Computed values

Task: estimate the PBEsol ΔSCF on r2SCAN geometries result for the (F_O–Ba_Hf) defect complex in m-HfO2 (charge -3, on the O site with 3 Hf at 2.04 to 2.14 Å, atom: Hf with 1 F at 2.04 Å and 6 O at 2.11 to 2.32 Å, 2.0 Å from the defect) (remark: such values missed their lab check, which had only other elements; the frozen core may make Hf's shifts 10 to 20% too large).
Answer: core-level Hf 4f binding-energy shift (relative to the perfect crystal) -1.37 eV

Task: estimate the HSE06 ΔSCF result for a Hf atom (bonded to 6 O at 2.01 to 2.81 Å; 2.0 Å from the defect's centre; 4.8 Å into the amorphous HfO2 from the other interface) at an O vacancy (charge 0; 5.5 Å into the amorphous HfO2 from the interface) in a stack of amorphous HfO2 on amorphous SiO2 (remark: atoms' shifts narrowly missed their lab check; one small model of the interface; the frozen core made Hf's shifts 21% too large in test molecules).
Answer: core-level Hf 4f binding-energy shift (relative to the same atom without the defect) -0.81 eV